DFT results

* In5AlN6 [P3m1, #156], neutral In vacancy (VIn) (site 1 of 5), 36-atom host supercell: PBE mean outward shift of the defect site's first shell of neighbours 0.208 Å, largest shift of a host atom 0.268 Å
* Cu2Cd3Sn3O8 [C2, #5], neutral Cd on the Sn site (CdSn) (site 1 of 2), 32-atom host supercell: r2SCAN mean outward shift of the defect site's first shell of neighbours 0.134 Å, largest shift of a host atom 0.488 Å
* 4H-SiC, neutral C vacancy (VC) (site 2 of 2), 72-atom host supercell: r2SCAN mean outward shift of the defect site's first shell of neighbours -0.019 Å, largest shift of a host atom 0.033 Å
* WMo2VSe8 [P-6m2], neutral Se vacancy (site 2 of 4), 36-atom cell: PBE+D3(BJ) mean outward shift of the defect site's first shell of neighbours 0.423 Å, largest shift of a host atom 1.548 Å
* WTiCAl [R3m, #160], neutral Ti vacancy (VTi), 28-atom host supercell: PBE mean outward shift of the defect site's first shell of neighbours -0.004 Å, largest shift of a host atom 0.098 Å
* HfTiTa2Si8 [Pm, #6], neutral Ta on the Si site (TaSi) (site 3 of 8), 24-atom host supercell: r2SCAN mean outward shift of the defect site's first shell of neighbours 0.089 Å, largest shift of a host atom 0.240 Å
* Ge5Si7 [P3m1, #156], neutral Ge vacancy (VGe) (site 4 of 5), 36-atom host supercell: PBEsol mean outward shift of the defect site's first shell of neighbours -0.439 Å, largest shift of a host atom 0.667 Å
* Bi3SbTe6 [Cm], neutral Bi vacancy (site 3 of 3), 30-atom cell: PBE+D3(BJ) mean outward shift of the defect site's first shell of neighbours -0.050 Å, largest shift of a host atom 0.214 Å
* CaMg2As2 [P-3m1, #164], neutral As vacancy (VAs), 30-atom host supercell: r2SCAN mean outward shift of the defect site's first shell of neighbours -0.020 Å, largest shift of a host atom 0.158 Å
* Ge3Si3N8 [R-3m], neutral Ge-on-Si antisite (4-fold site), 28-atom cell: r2SCAN mean outward shift of the defect site's first shell of neighbours 0.068 Å, largest shift of a host atom 0.079 Å
* α′-Ag3In, neutral In vacancy (VIn), 32-atom host supercell: PBEsol mean outward shift of the defect site's first shell of neighbours -0.053 Å, largest shift of a host atom 0.053 Å
* TiSiO4 [C2/m, #12], neutral Ti vacancy (VTi), 36-atom host supercell: r2SCAN mean outward shift of the defect site's first shell of neighbours 0.214 Å, largest shift of a host atom 2.008 Å